## the reaction Ir(C2H4)2(Cp)* → Ir(C2H4)2* + (Cp)* on Ir(111) precovered with 1.2 (Cp) per nm², 1.61 nm² cell
RPBE//rev-vdW-DF2 results
remark: any barrier to entering the layer is left out; DFT didn't follow the whole path
E_TS − E(gas-phase reactant): 2.05 eV

## CH3OH* → CH3* + OH* on the Ru(10-15) surface with 1.8 (EtCp) nm⁻² preadsorbed, slab area 1.69 × 10⁻¹⁴ cm² per cell
rev-vdW-DF2 results
remark: this method missed its lab check on clean surfaces' barriers; any barrier to entering the layer is left out; only an estimate, as no saddle converged
E_TS − E(gas-phase reactant): -0.26 eV

## the reaction (CH3)2NNH2* → N(CH3)2* + NH2* on Rh(111) precovered with 9.9 F per nm², 1.01 nm² cell
rev-vdW-DF2 results
remark: this method missed its lab check on clean surfaces' barriers; the barrier may be too high, as the path starts above the reactants' lowest state; any barrier to entering the layer is left out
E_TS − E(gas-phase reactant): -1.78 eV

## reaction Rh(CH2CHCH2)(CO)2* → Rh(CO)2* + CH2CHCH2* on Si-terminated MnP-type RhSi(011) (axes b < a < c) precovered with 12.6 H per nm², slab area 1.58 × 10⁻¹⁴ cm² per cell
rev-vdW-DF2 results
remark: this method missed its lab check on clean surfaces' barriers; the surface itself rearranges; the layer rearranges into a higher form than its reference, and a lower one may exist; only an estimate, as no saddle converged
E_TS − E(gas-phase reactant): -1.17 eV
change in apparent activation energy relative to the clean surface, both measured from the gas phase: 1.50 eV

## CH3OH* → CH2OH* + H* on Mo(110) already carrying 8.0 × 10¹⁴ O adatoms/cm², slab area 1.12 × 10⁻¹⁴ cm² per cell
RPBE//rev-vdW-DF2 results
remark: any barrier to entering the layer is left out
E_TS − E(gas-phase reactant): 1.23 eV

## H transfer to the surface (SiH3CH3* → SiH2CH3* + H*) on the Si-terminated CoSi2(111) slab with a preadsorbed Cl layer of 9.9 atoms nm⁻², slab area 1.12 × 10⁻¹⁴ cm² per cell
r2SCAN+rVV10//rev-vdW-DF2 results
remark: the same calculation in rev-vdW-DF2 missed its lab check on clean surfaces' barriers; the layer has a lower arrangement that the search missed; the surface itself rearranges; the layer rearranges into a higher form than its reference, and a lower one may exist; may include a further rebuilding of the surface
E_TS − E(gas-phase reactant): 2.09 eV

## the reaction SiH3CH3* → SiH2CH3* + H* on Si-terminated tetragonal MoSi2(112) precovered with 8.1 Cl per nm², 1.24 nm² cell
optB88-vdW//rev-vdW-DF2 results
remark: the same calculation in rev-vdW-DF2 missed its lab check on clean surfaces' barriers; the layer has a lower arrangement that the search missed; the surface itself rearranges; the layer rearranges into a higher form than its reference, and a lower one may exist; may include a further rebuilding of the surface
E_TS − E(gas-phase reactant): 1.40 eV

## surface reaction SiH2Cl2* → SiH2Cl* + Cl* on the silicon-terminated (111) face of C54-phase TiSi2 at an initial N(CH3)2 coverage of 3.7 per nm², slab area 1.36 × 10⁻¹⁴ cm² per cell
optB88-vdW//rev-vdW-DF2 results
remark: the same calculation in rev-vdW-DF2 missed its lab check on clean surfaces' barriers; the layer rearranges into a higher form than its reference, and a lower one may exist; any barrier to entering the layer is left out
E_TS − E(gas-phase reactant): 0.58 eV

## Si3H8* → SiH3SiHSiH3* + H* step on Si-terminated TaSi2(10-12) at a N(CH3)2 precoverage of 3.9 nm⁻², slab area 1.53 × 10⁻¹⁴ cm² per cell
r2SCAN+rVV10//rev-vdW-DF2 results
remark: the same calculation in rev-vdW-DF2 missed its lab check on clean surfaces' barriers; the saddle has no imaginary mode on a rigid slab; the layer rearranges into a higher form than its reference, and a lower one may exist; the saddle is mainly another motion than the bond's breaking
E_TS − E(gas-phase reactant): 0.28 eV

## the reaction TaCl5* → TaCl4* + Cl* on Al-terminated Al3Ta(110) precovered with 17.2 H per nm², 1.4 nm² cell
r2SCAN+rVV10//rev-vdW-DF2 results
remark: the same calculation in rev-vdW-DF2 missed its lab check on clean surfaces' barriers; the surface itself rearranges; the search may have missed a lower arrangement of the layer; may include a further rebuilding of the surface; any barrier to entering the layer is left out
E_TS − E(gas-phase reactant): -1.71 eV

## reaction Ni(tmeda)Cl2* → NiCl2* + tmeda* on Ni/Si-terminated NiSi(111) precovered with 2.6 Si per nm², 1.54 nm² cell, tmeda: tetramethylethylenediamine
rev-vdW-DF2 results
remark: this method missed its lab check on clean surfaces' barriers; the saddle has no imaginary mode on a rigid slab; the surface itself rearranges; DFT didn't follow the whole path; further bonds break past the saddle
E_TS − E(gas-phase reactant): -1.26 eV

## the reaction SiH3N(CH3)2* → SiH2N(CH3)2* + H* on Co/Si-terminated CoSi(100) precovered with 8.5 Cl per nm², 1.17 nm² cell
rev-vdW-DF2 results
remark: this method missed its lab check on clean surfaces' barriers; the surface itself rearranges; the layer rearranges into a higher form than its reference, and a lower one may exist; any barrier to entering the layer is left out
E_TS − E(gas-phase reactant): 0.28 eV

## reaction Ru(C6H6)(chd)* → Ru(cyclo[CH2CHCHCHCHCH])(C6H6)* + H* on Al-terminated RuAl(100) precovered with 1.9 CH3CH(CH2)CH3 per nm², 1.61 nm² cell, chd: 1,3-cyclohexadiene
RPBE//rev-vdW-DF2 results
E_TS − E(gas-phase reactant): 1.92 eV

## reaction Si3H8* → SiH3SiH2SiH2* + H* on Si-terminated IrSi(011) (axes b < a < c) precovered with 5.1 F per nm², slab area 1.57 × 10⁻¹⁴ cm² per cell
optB88-vdW//rev-vdW-DF2 results
remark: the same calculation in rev-vdW-DF2 missed its lab check on clean surfaces' barriers; any barrier to entering the layer is left out
E_TS − E(gas-phase reactant): -0.81 eV